monoclinic ZrO2 (space group P21/c), Si on Zr's site next to a vacancy of O, charge -1, spin 1/2, on the O site with 3 Zr at a mean 2.09 Å, about C1 symmetry, nucleus: Zr with 6 O at 2.03 to 2.20 Å, 3.45 Å from the atom with the most spin by DD-PBE0 on HSE06 geometries → quadrupole interaction constant eQV_zz/h for zirconium-91 -67.6 MHz, atomic spin population (Voronoi partitioning) 0.038 electrons
ordered Hf0.5Zr0.5O2 (space group Pc), carbon-strontium pair (C_O–Sr_Hf), polar orthorhombic phase, Hf and Zr in alternate (001) planes, charge +1, spin 1/2, on the O site with 2 Hf and 2 Zr at a mean 2.19 Å, about C1 symmetry, nucleus: Zr with 7 O at 2.01 to 2.31 Å, 3.26 Å from the atom with the most spin by DD-PBE0 on HSE06 geometries (remark: this charge is never the stable one) → quadrupole interaction constant eQV_zz/h for zirconium-91 -42.1 MHz, atomic spin population (Voronoi partitioning) 0.012 electrons
α-Al2O3 (space group R-3c), N on O's site next to Zr on Al's site, charge +1, spin 1/2, about C1 symmetry, nucleus: Zr with 5 O at 1.97 to 2.17 Å and 1 N at 2.18 Å, part of the defect, 2.18 Å from the atom with the most spin by HSE06 hybrid DFT → quadrupole interaction constant eQV_zz/h for zirconium-91 -39.1 MHz, quadrupole asymmetry parameter 0.11, atomic spin population (Voronoi partitioning) 0.016 electrons, s-projected spin magnetization within the atom's PAW sphere 0.006 electrons, spin-up minus spin-down p occupation in the atom's PAW sphere 0.006 electrons, d-projected spin magnetization within the atom's PAW sphere 0.001 electrons
zircon (ZrSiO4), yttrium-vacancy pair (Y_Zr–V_O), charge 0, spin 1/2, about Cs symmetry, nucleus: Zr with 8 O at 2.11 to 2.28 Å, 3.66 Å from the atom with the most spin by HSE06 hybrid DFT (remark: this charge is never the stable one) → quadrupole interaction constant eQV_zz/h for zirconium-91 22.9 MHz, quadrupole asymmetry parameter 0.56, atomic spin population (Voronoi partitioning) 0.011 electrons, s-projected spin magnetization within the atom's PAW sphere 0.003 electrons, spin-up minus spin-down p occupation in the atom's PAW sphere 0.001 electrons, d-projected spin magnetization within the atom's PAW sphere 0.007 electrons
monoclinic HfO2 (space group P21/c), sulfur-zirconium pair (S_O–Zr_Hf), charge -1, spin 1/2, on the O site with 3 Hf at a mean 2.08 Å, about C1 symmetry, nucleus: Zr with 6 O at 2.18 to 2.28 Å and 1 S at 2.40 Å, part of the defect and with the most spin by r2SCAN on HSE06 geometries (remark: not checked against measurements) → quadrupole interaction constant eQV_zz/h for zirconium-91 24.6 MHz
2H-AlN, calcium-zirconium pair (Ca_Al–Zr_Al), charge -1, spin 1/2, about Cs symmetry, nucleus: Zr with 5 N at 2.07 to 2.73 Å, part of the defect and with the most spin by DD-PBE0 on HSE06 geometries (remark: not checked against measurements) → quadrupole interaction constant eQV_zz/h for zirconium-91 -12.9 MHz
hexagonal La2O3, hafnium-zirconium pair (Hf_La–Zr_La), charge +1, spin 1/2, about Cs symmetry, nucleus: Zr with 5 O at 2.05 to 2.16 Å, part of the defect and with the most spin by PBEsol on HSE06 geometries (remark: this charge is never the stable one; the sign means little, as η is near 1) → quadrupole interaction constant eQV_zz/h for zirconium-91 45.7 MHz
bixbyite Y2O3, silicon-zirconium pair (Si_Y–Zr_Y), charge +1, spin 1/2, on the Y site with 6 O at a mean 2.28 Å and the Y site with 6 O at a mean 2.28 Å, about C1 symmetry, nucleus: Zr with 6 O at 2.05 to 2.76 Å, part of the defect and with the most spin by DD-PBE0 on HSE06 geometries (remark: not checked against measurements; this charge is never the stable one) → quadrupole interaction constant eQV_zz/h for zirconium-91 -51.7 MHz